{"formula": "rhombohedral C₃H₁₂InN", "sg": "R3m", "case": "under 3 GPa", "xc": "GW (G0W0@PBEsol)", "theoretical band gap [eV]": 6.8}
{"formula": "trigonal Hf₃Ta₂TiN₆", "sg": "P3m1", "xc": "hybrid DFT (HSE06)", "theoretical band gap [eV]": 0.0}
{"formula": "Zr3Pd4In2", "sg": "P-3m1", "case": "at 9 GPa", "xc": "hybrid DFT (HSE06)", "theoretical band gap [eV]": 0.0}
{"formula": "tetragonal vanadium(IV) sulfide (VS₂)", "sg": "P4₂/mnm", "case": "under +1.12% shear between [001] and [110]", "xc": "PBEsol+DMFT", "theoretical band gap [eV]": 0.0}
{"formula": "tetragonal Pd₆NiBi", "sg": "P4/mmm", "xc": "hybrid DFT (HSE06)", "theoretical band gap [eV]": 0.0}
{"formula": "tetragonal GaAsS₄", "sg": "I4̄", "case": "keeping the InAsS₄ lattice", "xc": "HISS+SOC", "theoretical band gap [eV]": 3.9}
{"formula": "cubic BaTiPb₂O₆", "sg": "F4̄3m", "xc": "DFT-LDA", "theoretical band gap [eV]": 1.8}
{"formula": "monoclinic BaSb₃", "sg": "P2₁/c", "xc": "revPBE0", "theoretical band gap [eV]": 1.5}
{"formula": "Ti3VTe6", "sg": "R-3", "xc": "DFT (PBEsol)", "theoretical band gap [eV]": 0.0}
{"formula": "hexagonal VNiGe", "sg": "P6̄m2", "case": "under +4.5% shear between [0001] and [11̄00]", "xc": "DFT-LDA", "theoretical band gap [eV]": 0.0}
{"formula": "monoclinic In₅Br₄I", "sg": "C2/m", "xc": "OFR2", "theoretical band gap [eV]": 1.3}
{"formula": "tetragonal Ga₈P₇Sb", "sg": "I4̄2m", "case": "(001) in-plane biaxial strain of +1.6%", "xc": "DFT (r2SCAN)", "theoretical band gap [eV]": 1.4}
{"formula": "hexagonal MoAu₇", "sg": "P6̄m2", "xc": "hybrid DFT (HSE06)", "theoretical band gap [eV]": 0.0}
{"formula": "Fe3CoPtNi7", "sg": "Pmmm", "xc": "DFT (r2SCAN)", "theoretical band gap [eV]": 0.0}
{"formula": "trigonal Zr₅SSe₉", "sg": "P3m1", "case": "-3% biaxial strain parallel to (0001), zero out-of-plane strain", "xc": "HSEsol", "theoretical band gap [eV]": 0.4}
{"formula": "orthorhombic Cs₂AuBi", "sg": "Cmcm", "xc": "DFT (r2SCAN)", "theoretical band gap [eV]": 1.1}